First-principles data

compound	space group	method	remark	result
PuTl2O2F4	C2/m, no. 12	r2SCAN+U	-	saturation magnetisation μ_0M_s 0.15 T
AlNi3YB	P6/mmm, no. 191	r2SCAN	-	reflectance (λ = 450 nm) 36 %; reflectance (λ = 550 nm) 44 %; reflectance (λ = 633 nm) 48 %; reflectance (λ = 650 nm) 50 %
CeHO	P4/nmm, no. 129	HSE06	-	calculated smallest direct gap 2.18 eV
Au3Y	P63/mmc, no. 194	r2SCAN	-	lightness in the CIE L*a*b* color space 84; CIELAB a* 1; b* value 19; C* (CIELAB color) 19
Ni3Cr2SbP6O24	R3, no. 146	r2SCAN+U	-	electronic density of states N(E_F) with SO coupling 0.20 per eV per atom
ScCrCo2Sb2	Pmn21	r2SCAN	-	local magnetic moment on Sc 0.07 Bohr magnetons; local magnetic moment on Cr 2.93 Bohr magnetons
Ca3ErTi4O12	Pm	r2SCAN+U	4f levels left out	total magnetic moment μ_tot excluding 4f electrons 1 μB per formula unit; magnetisation excluding the 4f contribution 0.052 T; percent spin polarization at the Fermi level excluding 4f moments 100
Mo3RbTe3	P63/m, no. 176	r2SCAN+rVV10	-	interband part of Im ε(ω) at a photon energy of 0.5 eV 0.00; interband part of Im ε(ω) at a photon energy of 0.75 eV 0.19; interband part of Im ε(ω) at a photon energy of 1 eV 0.14; interband part of Im ε(ω) at a photon energy of 1.25 eV 2.5; interband part of Im ε(ω) at a photon energy of 1.5 eV 5.5; interband part of Im ε(ω) at a photon energy of 2 eV 7.2